* Al2Ga2N7Y3 (R3m, rhombohedral): DFT (PBEsol) formation energy -1.0 eV per atom
* Al5Cu4Ir (P4/mmm, tetragonal): PET-OMat-S (machine-learned potential) (remark: doubtful: it relaxed to a cell whose proportions differ from the given one's by over 8%) formation energy -0.3 eV per atom
* ordered Zn0.6Mg0.4S0.8Se0.2 (I-4m2, tetragonal): DFT (PBEsol) formation energy -1.0 eV per atom
* Ge4NiRu3 (Pm, monoclinic): DFT (PBEsol) formation energy -0.3 eV per atom
* CaFe4LaSi4 (P4/mmm, tetragonal): AM05 (remark: doubtful: it includes the strain energy of another functional's geometry) formation energy -0.6 eV per atom
* Mg2HgBN3 (I4/mmm): PET-OMAD-S (machine-learned potential) formation energy -0.3 eV per atom
* HfN2Ti2 (Immm, orthorhombic): DFT-LDA (remark: doubtful: it includes the strain energy of another functional's geometry) formation energy -1.9 eV per atom
* AgPt2Sn4 (R-3m, rhombohedral): AM05 (remark: doubtful: it includes the strain energy of another functional's geometry) formation energy -0.3 eV per atom
* ordered Mg1.5Zn0.5AlPN4 (P1, triclinic): r2SCAN meta-GGA formation energy -1.1 eV per atom
* BiC2ZnZr4 (P-6m2, hexagonal): DFT-LDA formation energy -0.7 eV per atom
* ordered GeSe0.25Te0.75 (Pm, monoclinic): DFT-LDA formation energy -0.1 eV per atom
* FeRh2Te4 (P-1, triclinic): r2SCAN meta-GGA formation energy -0.3 eV per atom
* Ru2Co3Si10 (R-3m): vdW-DF-C09 (remark: doubtful: it includes the strain energy of another functional's geometry) formation energy -0.4 eV per atom
* Ag5NiSn2 (R3m, rhombohedral): PET-OMat-S (machine-learned potential) formation energy 0.0 eV per atom
* CaCoP2Rh4 (Immm, orthorhombic): DFT (PBEsol) formation energy -0.7 eV per atom
* Hf2SnSe4Te2 (C2/m): DFT-LDA (remark: doubtful: it includes the strain energy of another functional's geometry) formation energy -0.8 eV per atom
* Au3Sn (Fm-3m, cubic): MACE-MPA-0 (machine-learned potential) formation energy 0.0 eV per atom
* AsNi9Ru2 (P4/mmm, tetragonal): PET-OMat-S (machine-learned potential) formation energy 0.1 eV per atom
* C2NiPd5 (C2, monoclinic): BLYP (remark: doubtful: it includes the strain energy of another functional's geometry) formation energy 0.2 eV per atom
* In2S4Sc (R-3m, rhombohedral): rev-vdW-DF2 formation energy -1.1 eV per atom
* Ge2Pt2Y (I4/mmm, tetragonal): HSE06 hybrid DFT (remark: doubtful: it includes the strain energy of another functional's geometry) formation energy -1.0 eV per atom
* Cu2NiTi (P4/nmm, tetragonal): SCAN (remark: doubtful: it includes the strain energy of another functional's geometry) formation energy -0.2 eV per atom
* La2YAg (I4/mmm): HSE06 hybrid DFT (remark: doubtful: it includes the strain energy of another functional's geometry) formation energy -0.1 eV per atom
* GaSSeTl (P3m1, trigonal): DFT-LDA formation energy -0.4 eV per atom
* Ta2Ni2Al (P4/mbm): r2SCAN meta-GGA formation energy -0.3 eV per atom
* MgRhRuZr (P-42m, tetragonal): r2SCAN meta-GGA formation energy -0.6 eV per atom
* Ti2MoGe2 (P4/mbm): DFT (PBEsol) formation energy -0.6 eV per atom
* CoCr2Ge (P4/mmm, tetragonal): r2SCAN meta-GGA formation energy 0.2 eV per atom
* YTiVIr2 (I-4m2): LAK (remark: doubtful: it includes the strain energy of another functional's geometry) formation energy -0.9 eV per atom
* Ga2OTi6 (Fm-3m, cubic): DFT-LDA (remark: doubtful: it includes the strain energy of another functional's geometry) formation energy -1.0 eV per atom
* Cu2LuMg (Fm-3m, cubic): MACE-MPA-0 (machine-learned potential) formation energy -0.2 eV per atom
* Ge2RuV5 (P-4m2, tetragonal): r2SCAN+D3(BJ)-ATM formation energy -0.5 eV per atom